An O atom (bonded to 1 In and 3 Zn; 2.53 Å from the defect) at interstitial H (charge +1; as a hydroxyl; nearest metals Zn at 2.4 Å, Zn at 2.5 Å, Zn at 2.5 Å, In at 2.7 Å and Ga at 2.9 Å) in InGaZnO₄ (amorphous) was studied in LAK on r2SCAN geometries (remark: such values missed their lab check; a learned potential made the glass), where its quadrupole coupling C_Q of ¹⁷O equals 2.63 MHz.
Within B2GP-PLYP-D3(BJ)//ωB97X-D3(BJ), the gas-phase dissociative electron attachment e⁻ + GaH(NEtMe) → Ga(NEtMe) + H⁻ (remark: not checked against measurements) is found to have a thermochemical threshold energy at 0 K of 0.73 eV.
Within HSE, a vacant Al site (Va_Al) in theta-alumina (charge +1, spin 1, on the Al site with 4 O at a mean 1.77 Å, about C1 symmetry, nucleus: Al with 6 O at 1.84 to 2.00 Å, 1.89 Å from the atom with the most spin, mean of 2 alike) (remark: the state is in doubt) is found to have a quadrupole coupling eQVzz/h of ²⁷Al of 3.55 MHz, a field-gradient asymmetry η of 0.38, a net spin on the atom (in its Voronoi cell) of -0.005 electrons, a net s spin on the atom (in its PAW sphere) of -0.003 electrons, a net p spin on the atom (in its PAW sphere) of -0.005 electrons and a net d spin on the atom (in its PAW sphere) of -0.001 electrons.
breakdown of Al(CH₂CHCH₂)I₂ already adsorbed on Al/Rh-terminated RhAl(110) into AlI₂* and CH₂CHCH₂* was studied in harmonic transition-state theory on rev-vdW-DF2 (remark: this method missed its lab check on barriers; a pose with a barely broken bond is lower), where its log10 of the backward rate constant in s⁻¹ (300 °C, per site at unit coverages) equals 4.7.
Within dielectric-dependent r2SCAN hybrid on r2SCAN geometries, interstitial Mo at the 90° Shockley partial in Si [Fd-3m] (Burgers vector 1/6⟨112⟩, line along ⟨110⟩, glide plane (111), core structure: glide set, with the double-period reconstruction, one defect per 15.4 Å of line) (remark: the same calculation in r2SCAN missed its lab check) is found to have a binding energy to the dislocation (positive if they attract, charge 0) of 0.37 eV.
Within r2SCAN+rVV10, the 180° DW on (31-40) in wurtzite-type AlN (IDB* wall with one kink per 3.5 unit cells, moving by kink propagation, +2% biaxial strain in the basal plane) is found to have a mean bond length of Al (inside a domain) of 1.908 Å, a mean bond length of Al (at the wall) of 1.904 Å and a mean bond length of Al (at the moving wall's transition state) of 1.909 Å.
The Cl–vacancy complex (Cl_O–Va_O) in monoclinic zirconia [P2₁/c] (charge -2, spin 1/2, on the O site with 4 Zr at a mean 2.21 Å and the O site with 3 Zr at a mean 2.09 Å, about C1 symmetry, nucleus: Cl with 3 Zr at 2.41 to 2.59 Å and 3 O at 2.67 to 2.73 Å, part of the defect, 4.38 Å from the atom with the most spin) was studied in DD-PBE0 on HSE06 geometries (remark: the isotropic part lacks core polarization), where its isotropic ³⁵Cl hyperfine coupling a equals 0.44 MHz and its axial ³⁵Cl hyperfine coupling b (A∥ = a + 2b) equals 0.28 MHz.
Within rev-vdW-DF2, an ordered monolayer of the thiol C12H26S (R-SH → RS* + ½ H2, R = dodecyl) on unmodified molybdenum (110) (coverage 3.58 molecules nm⁻², 1 per surface cell) (remark: this kind of calculation missed its lab check) is found to have a monolayer thickness (from the uncoated surface's top atom to the molecules', not counting H) of 12.2 Å.
A C atom (in C5H15N2Si; bonded to 3 H and Si) of the adsorbed product of the step O-H* + SiMe2(NMe2)2 → O-SiMe(NMe2)2* + CH4 on amorphous SiO₂ with 4.1 OH groups/nm² (adsorbed at a surface density of 0.69 × 10¹⁴ per cm²) was studied in HSE06 ΔSCF on r2SCAN+rVV10 geometries (remark: its lab check passed, but had no case like this; one small patch, and a learned potential made the glass; the surface is metastable, as it has a lower form; the product may have lower forms), where its core-level C 1s binding energy (from the vacuum level of the adsorbate-free surface, calibrated to one measured line) equals 290.06 eV.
an isolated system of one neutral zinc atom and one neutral strontium atom (head-on impact, CM-frame energies, lowest electronic state obtained) was studied in scalar-relativistic ωB97M-V (remark: not checked against measurements), where its distance of closest approach (at 1 eV) equals 2.668 Å, its distance of closest approach (at 3 eV) equals 2.237 Å, its distance of closest approach (at 10 eV) equals 1.730 Å, its distance of closest approach (at 30 eV) equals 1.373 Å, its distance of closest approach (at 100 eV) equals 1.060 Å and its distance of closest approach (at 300 eV) equals 0.818 Å.
Rh on Si's site in 3C-SiC [F-43m] was studied in HSE (remark: a lower state may be missing; a charge may not be stable; a further charge may be stable), where its lowest stable charge equals -1 e.
Within r2SCAN on r2SCAN+rVV10 geometries, intact adsorbed PhSH on W(110) (clean surface) (adsorbed at a surface density of 0.88 × 10¹⁴ per cm²) (remark: at best metastable, as a reacted form is lower) is found to have a work function with the adsorbate of 3.97 eV.
Within optB88-vdW//rev-vdW-DF2, the reaction Ru(C6H6)(tmm)* + O* → Ru(CH2C(CH)CH2)(C6H6)* + OH* on Ru(0001) (tmm: trimethylenemethane) (remark: this method puts whole depositions too far uphill) is found to have a reaction energy (each species adsorbed separately) of -1.84 eV.
Within scalar-relativistic r2SCAN, an isolated system of one neutral chlorine atom and one neutral bromine atom (lowest state found, repulsive part of V(R), classical collision of moving Cl with stationary Br, lab-frame projectile energy) (remark: not checked against measurements) is found to have a nuclear stopping cross section (at 144 eV) of 239 eV Å², a nuclear stopping cross section (at 433 eV) of 425 eV Å², a nuclear stopping cross section (at 1444 eV) of 683 eV Å² and a nuclear stopping cross section (at 4331 eV) of 981 eV Å².
dissociative ionization of gaseous Cu(CO)₂ by electron impact to give Cu(CO) + CO⁺ + 2 e⁻ was studied in PBE0-D3(BJ)//ωB97X-D3(BJ) (remark: not checked against measurements), where its thermochemical threshold energy at 0 K equals 15.26 eV.
Within ωB97M-V//ωB97X-D3(BJ), gaseous BiBr2⁻ (triplet, anion of: bismuth dibromide) is found to have an electronic energy of the singlet relative to the triplet of 0.18 eV.
A vacant Ti site (Va_Ti) in titanium monosilicide [Pnma] was studied in r2SCAN + dilute-defect thermodynamics with r2SCAN vibrations (remark: this method missed its lab check on diffusion in compounds; uses lower magnetic states in which it wasn't relaxed), where its log10 of the equilibrium concentration per lattice site at 400 °C (stoichiometric crystal) equals -16.4, its log10 of the equilibrium concentration per lattice site at 400 °C (0.2 at.% excess Si) equals -5.2 and its log10 of the equilibrium concentration per lattice site at 400 °C (0.2 at.% excess Ti) equals -26.9.
Within binary-encounter-Bethe (BEB) theory on Hartree-Fock orbitals with an ωB97M-V threshold, gaseous Al(allyl)3 (name: tris(allyl)aluminium) (remark: not checked against measurements) is found to have a total electron-impact ionization cross section at 70 eV of 25.2 Å², a total electron-impact ionization cross section at 100 eV of 24.3 Å², a total electron-impact ionization cross section at 200 eV of 18.9 Å², a total electron-impact ionization cross section at 500 eV of 10.9 Å² and a total electron-impact ionization cross section at 1000 eV of 6.59 Å².
Within HSE06+rVV10 on r2SCAN+rVV10 geometries, one Hf atom on free-standing monolayer 1T-ZrS2 with two S vacancies, one in each face and as close as they can be (where it lands, in a periodic sheet of 46 atoms) is found to have a highest filled level relative to the vacuum (on the atom's side) of -5.36 eV and a lowest empty level relative to the vacuum (on the atom's side) of -4.94 eV.
Within GGA-PBEsol, polar Pca2₁ ZrO₂ with cation-site Al and anion-site F fractions of 6.25% and 3.12% respectively (unstressed, a single quasi-random Zr₃₀Al₂O₆₂F₂ supercell, uniform P reversal in which polar and spacer layers trade places) (remark: the same calculation in r2SCAN+rVV10 missed its lab check; real films switch at far lower fields) is found to have an intrinsic coercive field from the path's steepest slope (forward) of 8.3 MV/cm and an intrinsic coercive field from the path's steepest slope (backward) of 4.2 MV/cm.
Within DFT-LDA, In-substituted polar orthorhombic ZrO₂ with In on 6.25% of cation sites and 1.56% of the O sites vacant to compensate it (film orientation (001), biaxial strain -2%, alloy model: one Zr₃₀In₂O₆₃ SQS, domain state: single, tensor axes: 1 = long axis, 3 = P direction from the fluorite reference) (remark: not checked against measurements) is found to have an elastic constant C44 of 82 GPa, an elastic constant C55 of 91 GPa and an elastic constant C66 of 129 GPa.
Within transition-state theory on CCSD(T)//PBE0-D3(BJ) with Lindemann falloff, the gas-phase reaction Al(Me-amd)(CH3)2 → Al(CH3)3 + CH3NCNCH3 (Me-amd: N,N'-dimethylacetamidinate) (remark: the same calculation in ωB97M-V missed its lab check on main-group rates; the saddle lies below the separated products; a bond opens before this saddle, over an unknown barrier) is found to have a log10 of an upper bound on the rate constant in s⁻¹ (300 °C, in 100 Pa of N2) of -9.5.
Within r2SCAN ΔSCF on r2SCAN+rVV10 geometries, a Cl atom (in Cl4Ta; bonded to Ta, and to Hf of the surface; Cl-Ta 2.49 Å, Cl-surface Hf 2.59 Å) of the adsorbed product of the step O-H* + TaCl5 → O-TaCl4* + HCl on hydroxylated monoclinic HfO2(-111), with 2.3 terminal OH and 2.3 bridging OH per nm² (coverage 0.76 per nm²) (remark: its lab check passed, but had no case like this; the product may have lower forms) is found to have a core-level Cl 2p3/2 binding energy (from the vacuum level of the adsorbate-free surface, calibrated to one measured line) of 204.10 eV.
Within PBEsol on rescaled r2SCAN geometries, H diffusing interstitially in scandium trialuminide [Pm-3m] (remark: not checked against measurements) is found to have a migration barrier for diffusion in three dimensions (without zero-point energy) of 0.21 eV and a migration barrier for diffusion in three dimensions (with zero-point energy from r2SCAN) of 0.20 eV.
Interstitial Cl in Si2CN4 [Aea2] was studied in r2SCAN with HSE06 band edges (remark: a lower state may be missing; the host's gap may be too narrow), where its transition level above valence band (+1/0) equals 1.01 eV, its transition level below conduction band (+1/0) equals 4.76 eV, its transition level above valence band (0/-1) equals 1.88 eV and its transition level below conduction band (0/-1) equals 3.89 eV.
Within r2SCAN ΔSCF on r2SCAN+rVV10 geometries, a C atom (bonded to 2 H and 2 C; C-C 1.52 Å) of intact adsorbed BuSH on bare Ir(111) (coverage 0.98 per nm²) (remark: not checked against measurements) is found to have a core-level C 1s binding-energy shift (relative to C bonded to 2 H and 2 C in gaseous BuSH, 1.52 and 1.53 Å from its heavy neighbours, after adding the adsorbate-free surface's work function) of -0.74 eV, an initial-state part of the C 1s shift (relative to C bonded to 2 H and 2 C in gaseous BuSH, 1.52 and 1.53 Å from its heavy neighbours, after adding the adsorbate-free surface's work function) of 1.12 eV and a final-state (screening) part of the C 1s shift (relative to C bonded to 2 H and 2 C in gaseous BuSH, 1.52 and 1.53 Å from its heavy neighbours, after adding the adsorbate-free surface's work function) of -1.86 eV.
The reaction Mo(CO)6 → Mo(CO)5* + CO* on bare Pt(111) (1.07 nm² cell) was studied in r2SCAN+rVV10 (remark: this method missed its lab check on barriers; a lower, reacted state exists; its electronic state is in doubt), where its activation barrier (from the adsorbed state) equals 0.06 eV.
Within LAK on r2SCAN geometries, an In atom (with a share of the trapped electrons; neighbours O at 2.10, 2.19, 2.22 and 2.34 Å; nearest metal In at 2.81 Å; 3.29 Å from the defect) at interstitial H (charge -1; as a hydroxyl; nearest metals In at 2.6 Å, In at 2.7 Å, In at 3.0 Å, In at 3.0 Å and In at 3.1 Å) in a-In–Ga–Zn–O with cation ratio In:Ga:Zn = 3:1:2 (remark: such values missed their lab check, which had only other elements; a learned potential made the glass; the structure isn't a minimum in HSE06; it may ionize in a larger cell; metals trap two of the electrons, and in HSE06 such forms are almost never as stable as charge +1; includes a lasting rearrangement of the glass) is found to have a quadrupole coupling C_Q of ¹¹⁵In of -242 MHz and a field-gradient asymmetry η of 0.21.
Within optB88-vdW//rev-vdW-DF2, the reaction AlH2(CH3)* → AlH(CH3)* + H* on Al-terminated Al3Ti(110) (remark: this method puts whole depositions too far uphill) is found to have a reaction energy (each species adsorbed separately) of 0.10 eV.
Within PBEsol on HSE06 geometries, the model's only O atom bonded to three In and one Ga in the amorphous In3GaZn2O8 in a stack of amorphous In₃GaZn₂O₈ with an amorphous Al₂O₃ overlayer (remark: atoms' shifts narrowly missed their lab check; one small model of the interface) is found to have an initial-state O 1s binding-energy shift (relative to the mean line inside the amorphous In3GaZn2O8) of -0.08 eV.
Within r²SCAN, interstitial O in amorphous In-Zn oxide (In:Zn = 1:3) (charge 0, as a peroxide ion, with O bonded to Zn at 2.06 Å, Zn at 2.06 Å, In at 2.40 Å, and O bonded to Zn at 1.96 Å, Zn at 2.16 Å, Zn at 2.24 Å) (remark: a learned potential made the glass) is found to have a O-O bond length of 1.484 Å, a highest harmonic wavenumber of the defect's atoms, with the host held of 855 cm-1 and a mean Bader charge of that O of -0.70 e.
Within r²SCAN, an O atom (bonded to 2 In and 2 Zn; 2.79 Å from the defect) at an O vacancy (charge +2; the missing O was bonded to 1 Ga and 3 Zn; nearest metals Ga at 2.1 Å, Zn at 2.2 Å, Zn at 2.3 Å, Zn at 2.7 Å and Zn at 3.2 Å) in a-In–Ga–Zn–O with cation ratio In:Ga:Zn = 2:1:2 (remark: not checked against measurements; a learned potential made the glass; includes a lasting rearrangement of the glass; without the cell's charged background, about 0.2 eV higher per unit of positive charge; with the core hole its sign may differ) is found to have an initial-state O 1s binding-energy shift (relative to its element's mean in the defect-free film) of 0.56 eV and an initial-state O 1s binding-energy shift (relative to the same atom without the defect) of 0.30 eV.